formula	system	theory	remark	total energy relative to the AbBcA BaCcB stacking [meV per unit cell]	interlayer distance between facing atomic planes [angstrom]
bilayer of α-In2Se3 (fourfold side up) on α-In2Se3 (fourfold side down) in AbBcA AcBbA stacking	with +1% biaxial strain applied, stacking notation starts at the bottom, capitals mark anions	r2SCAN+rVV10	not checked against measurements	105.58	3.899